DFT results

Formula; Symmetry; System; Functional; Remark; Substitution energy [eV]
chalcopyrite zinc germanium phosphide; -; lead dopant on a zinc site (PbZn), sublattice concentration 1/8; r²SCAN; -; 3.04
Tl2TeCl2Br4; C2/m; cadmium dopant on a thallium site (CdTl), sublattice concentration 1/8; HSE06; doubtful: it includes the strain energy of another functional's geometry; 1.30
NbIrCo2; P4/mmm; Ni substituting for Co, 1 in 16; HSE06; -; -0.53
keithconnite (Pd20Te7); -; nitrogen dopant on a tellurium site (NTe) (12-fold site), sublattice concentration 1/7; mBEEF; doubtful: it includes the strain energy of another functional's geometry; 4.71